DFT results

PtTe4Ti (space group P-3m1, No. 164) | DFT (PBEsol) (remark: doubtful: it includes the strain energy of another functional's geometry) | formation energy -0.50 eV per atom
Co3Ge (space group Pm-3m) | hybrid DFT (HSE06) (remark: without LO-TO splitting) | highest zone-center phonon 277 cm⁻¹
Ag2MgSe4Si (space group I-4, No. 82) | DFT (PBEsol) | theoretical band gap 1.03 eV
AuCuIn4Sc6 (space group I4/mmm, No. 139), under biaxial strain of -1.5% in the (001) plane | DFT (r2SCAN) | density of states within about 0.4 eV of the Fermi level 0.779 states/eV per atom | energy relative to the unstrained cell 1.869 meV/atom | mean in-plane stress, positive in tension -0.949 GPa